DFT results

compound	case	theory	remark	result
bare Al(111)	ordered monolayer of the phosphonic acid C11H25O4P (R-PO(OH)2 → RPO3H* + ½ H2, R = 11-hydroxyundecyl), 4.15 molecules per nm², 2 per cell	optB88-vdW on rev-vdW-DF2 geometries	this kind of calculation missed its lab check; such changes were mostly too negative; noisy by about 0.05 eV; a thicker slab binds a little more weakly	change in work function after coating (Δφ) -1.83 eV
bare monoclinic ZrO<sub>2</sub>(001) substrate	ordered monolayer of the phosphonic acid C4H11O3P (R-PO(OH)2 → RPO3H* + H*, R = butyl, H* on a surface anion), 2.48 × 10¹⁴ molecules/cm², 2 per cell	rev-vdW-DF2	this kind of calculation missed its lab check; such changes were mostly too negative; the surface may rebuild to a lower form; protons moved, so the layer isn't quite the equation's product; includes a rearrangement of the surface	ΔΦ (vacuum level shift, no band bending) -1.74 eV
bare tetragonal SrTiO3(001), SrO-ended	ordered monolayer of the sulfonic acid C18H38O3S (R-SO3H → RSO3* + H*, R = octadecyl, H* on a surface anion), 2.2 molecules per nm², 2 per cell	rev-vdW-DF2	this kind of calculation missed its lab check; such changes were mostly too negative	ΔΦ (vacuum level shift, no band bending) 1.63 eV
clean (110) facet of RuO<sub>2</sub>	ordered monolayer of the sulfonic acid C4H10O3S (R-SO3H → RSO3* + H*, R = butyl, H* on a surface anion), 5.1 × 10¹⁴ molecules/cm², 2 per cell	r²SCAN+rVV10 on rev-vdW-DF2 geometries	this kind of calculation missed its lab check; r2SCAN+rVV10's magnetism here may be an artefact; such changes were mostly too negative; not every molecule is bonded to the surface; without spin, though the layer may be magnetic	change in work function after coating (Δφ) 0.54 eV